Simulation summary

Within r2SCAN+rVV10, MoTe2 (molybdenum ditelluride) in #186 is found to have a total energy per atom referenced to the 2H (trigonal prismatic) polymorph of 8.19 meV atom⁻¹. Within HISS, 3R-WSe2 in R3m (remark: doubtful: it includes the strain energy of another functional's geometry) is found to have a total energy per atom referenced to the 2H (trigonal prismatic) polymorph of 2.12 meV atom⁻¹.